According to vdW-DF-cx, Cu2CN2 [I4/mmm] has a min. optical phonon freq. at Γ (imag. as negative) of 31.39 cm⁻¹. At the DFT (PBEsol) level, SnSi5 [P3m1] (+2.4% isotropic strain within the (0001) plane) shows a min. optical phonon freq. at Γ (imag. as negative) of 62.72 cm⁻¹. At the PET-OMat-S (machine-learned potential) level, Ti4Ni7Ge6 [Im-3m] shows a min. optical phonon freq. at Γ (imag. as negative) of 29.11 cm⁻¹. According to DFT (PBEsol), double perovskite Cs2AgInF6 [Fm-3m] has a min. optical phonon freq. at Γ (imag. as negative) of 56.67 cm⁻¹, an average electronic part of the relative permittivity of 2.742, a static refractive index n(0) averaged over directions of 1.656 and a birefringence (ne − no) of 0.000.